First-principles data

HSE predicts that Ca2TaN3 (C2/c, no. 15) has a lattice constant a of 10.32 Å, a lattice constant b of 6.738 Å, a lattice constant c of 5.909 Å, a density of 5.484 g/cm³, a mean distance to the nearest neighbour of 2.101 Å and a β of the conventional cell of 116.6 °.

r²SCAN gives Ti8Fe2ZnCd (I4/mmm, no. 139) (uniaxial [001] strain of +0.75%) a lattice constant a of 4.169 Å, a lattice constant c of 21.61 Å, a density of 5.945 g/cm³, a mean distance to the nearest neighbour of 2.701 Å, a shortest distance from Fe to its first shell of neighbours of 2.552 Å and a longest distance from Fe to its first shell of neighbours of 2.554 Å.

r²SCAN predicts that InTaSe4 (P2/c, no. 13) (uniaxial [100] strain of +2%) has a lattice constant a of 6.089 Å, a lattice constant b of 7.625 Å, a lattice constant c of 6.519 Å, a density of 6.725 g/cm³, a mean distance to the nearest neighbour of 2.568 Å and a mean transverse strain of -0.569 %.

HSE06+D3 predicts that GeIBr2 (C2/m, no. 12) has a lattice constant a of 7.236 Å, a lattice constant b of 12.02 Å, a lattice constant c of 8.204 Å, a density of 3.550 g/cm³, a mean distance to the nearest neighbour of 2.345 Å and a β of the conventional cell of 109.6 °.